First-principles data

* Rb₂PtTe₂ (space group Immm): DD-r²SCANH with spin-orbit coupling DD-r2SCANH minimum direct gap minus fundamental gap 0.52 eV
* NaBa4Ga2B8O18Br3 (space group P42nm): DD-r²SCANH with spin-orbit coupling DD-r2SCANH minimum direct gap minus fundamental gap 0.00 eV
* CdAlSbS (space group R3m): DD-r²SCANH with spin-orbit coupling DD-r2SCANH minimum direct gap minus fundamental gap 0.00 eV
* YMoN₃ (space group C2/c): DD-r²SCANH with spin-orbit coupling DD-r2SCANH minimum direct gap minus fundamental gap 0.22 eV
* LiMg₂GaTe₄ (space group I-42m): DD-r²SCANH with spin-orbit coupling DD-r2SCANH minimum direct gap minus fundamental gap 0.29 eV
* wurtzite MgTe: DD-r²SCANH with spin-orbit coupling DD-r2SCANH minimum direct gap minus fundamental gap 0.00 eV
* CuC₃N₃H₄Cl (space group P-1): DD-r²SCANH with spin-orbit coupling DD-r2SCANH minimum direct gap minus fundamental gap 0.06 eV
* Ga₂TeSe₂ (space group I4₁md): DD-r²SCANH with spin-orbit coupling DD-r2SCANH minimum direct gap minus fundamental gap 0.11 eV
* InSiTe₃ (space group P-31m): DD-r²SCANH with spin-orbit coupling DD-r2SCANH minimum direct gap minus fundamental gap 0.37 eV
* Mg₂HgZnTe₄ (space group I-42m): DD-r²SCANH with spin-orbit coupling DD-r2SCANH minimum direct gap minus fundamental gap 0.00 eV
* elpasolite-type (NH₄)₂NaInF₆: DD-r²SCANH with spin-orbit coupling DD-r2SCANH minimum direct gap minus fundamental gap 0.04 eV
* Sr₃Cu₂Sc₂O₅S₂ (space group I4/mmm): DD-r²SCANH with spin-orbit coupling DD-r2SCANH minimum direct gap minus fundamental gap 0.00 eV